First-principles data

1. monoclinic HfO2 (P21/c), Ba on Hf's site next to a vacancy of O, charge -2, on the O site with 3 Hf at 2.04 to 2.14 Å: r²SCAN (remark: such values missed their lab check) O 1s initial-state CLS (binding-energy scale, perfect-crystal reference) of one atom at a distance of 5.0 Å from the defect centre -0.66 eV